DFT results

Q: What does HSE06 give for gallium iodate (space group P6$_{3}$)?
A: The magnetization M is 0.00 μB/atom.

Task: estimate the PBEsol result for V$_{4}$As$_{3}$ (space group C2/m).
Answer: magnetization M 0.00 μB/atom

Q: What does r²SCANh give for In$_{31}$SbN$_{32}$ (space group Pm$\bar{3}$m)?
A: The magnetization M is 0.00 μB/atom.

Task: estimate the r²SCANh result for PbMg$_{8}$Hg$_{7}$Zn$_{16}$S$_{32}$ (space group P$\bar{4}$2m).
Answer: magnetization M 0.00 μB/atom

Task: estimate the r2SCAN result for Hf7SiO16 (space group P1).
Answer: magnetization M 0.00 μB/atom

Task: estimate the r2SCAN result for Ba$_{8}$Sr$_{8}$Ca$_{8}$WMo$_{7}$O$_{48}$ (space group F$\bar{4}$3m).
Answer: magnetization M 0.00 μB/atom

Q: What does r²SCAN+rVV10 give for AgMgGaTe$_{3}$ (space group I$\bar{4}$2d)?
A: The magnetization M is 0.00 μB/atom.

Task: estimate the r²SCAN+rVV10 result for Sc3Ge6N11 (space group P4bm).
Answer: magnetization M 0.00 μB/atom

Task: estimate the r2SCAN result for L12 Pt$_{3}$Ge.
Answer: magnetization M 0.00 μB/atom

Task: estimate the r2SCAN result for CaLaIn (space group P6$_{3}$/mmc).
Answer: magnetization M 0.00 μB/atom

Task: estimate the HSE06 result for Sr$_{7}$CaMn$_{4}$Sb$_{4}$O$_{24}$ (space group I$\bar{4}$) (remark: the magnetic order is undecided).
Answer: magnetization M 0.40 μB/atom

Task: estimate the PBEsol result for W$_{3}$Cr$_{5}$ (space group Amm2).
Answer: magnetization M 0.00 μB/atom

Q: What does PBEsol give for YZrGa (space group I4/mmm)?
A: The magnetization M is 0.00 μB/atom.

Task: estimate the r2SCAN result for TaCu2 (space group P6/mmm).
Answer: magnetization M 0.00 μB/atom

Task: estimate the r²SCAN+rVV10 result for Co2Sn13 (space group P-1).
Answer: magnetization M 0.00 μB/atom

Q: What does r2SCAN give for CrPt11Ge24 (space group P2/m)?
A: The magnetization M is 0.00 μB/atom.

Q: What does r2SCAN give for Ta$_{4}$Sn (space group C2/m)?
A: The magnetization M is 0.00 μB/atom.

Q: What does r2SCAN give for La2Cu(SeO3)4 (space group P21/c)?
A: The magnetization M is 0.00 μB/atom.

Q: What does r2SCAN give for copper metaborate (space group I$\bar{4}$2d) (remark: the magnetic order is undecided)?
A: The magnetization M is 0.10 μB/atom.

Task: estimate the r2SCAN result for Sm$_{2}$GeB$_{2}$O$_{8}$ (space group Pbcn) (remark: 4f moments left out).
Answer: magnetization M 0.00 μB/atom

Q: What does r²SCAN+rVV10 give for La$_{2}$ScSi$_{2}$ (space group P4/mbm)?
A: The magnetization M is 0.08 μB/atom.

Q: What does r2SCAN give for Y$_{4}$Ti$_{3}$GeO$_{14}$ (space group R$\bar{3}$m)?
A: The magnetization M is 0.00 μB/atom.

Task: estimate the r²SCANh result for Be$_{16}$Si$_{16}$BiAs$_{31}$ (space group C2).
Answer: magnetization M 0.00 μB/atom

Q: What does r2SCAN give for WP2 (space group Cmc21)?
A: The magnetization M is 0.00 μB/atom.

Q: What does r2SCAN give for Hf$_{6}$N$_{5}$ (space group C2/m)?
A: The magnetization M is 0.00 μB/atom.

Task: estimate the r2SCAN result for cadmium sulfite (space group P2$_{1}$/c).
Answer: magnetization M 0.00 μB/atom

Task: estimate the r²SCAN+U result for Ba$_{2}$CuO$_{3}$ (space group Immm).
Answer: magnetization M 0.00 μB/atom

Task: estimate the r²SCAN+rVV10 result for Co2AuTe4 (space group Fd-3m).
Answer: magnetization M 0.00 μB/atom

Task: estimate the r2SCAN result for RbNaO (space group P4/nmm).
Answer: magnetization M 0.00 μB/atom

Q: What does r²SCAN+rVV10 give for MgP2N4 (space group I-4)?
A: The magnetization M is 0.00 μB/atom.

Q: What does HSE06 give for Y(SeO$_{3}$)F (space group P2$_{1}$/c)?
A: The magnetization M is 0.00 μB/atom.

Q: What does r2SCAN give for Zr$_{2}$BeAs (space group P2$_{1}$/m)?
A: The magnetization M is 0.00 μB/atom.